Computed values

At the B2GP-PLYP-D3(BJ)//ωB97X-D3(BJ) level, gaseous FeOBr2 (name: dibromooxoiron) (remark: spin-contaminated) shows a ΔE(quintet → triplet) excluding zero-point energy of 0.11 eV. According to ωB97M-V//ωB97X-D3(BJ), gaseous MoF(OH) (name: fluoro(hydroxo)molybdenum) has a ΔE(quintet → triplet) excluding zero-point energy of 0.53 eV.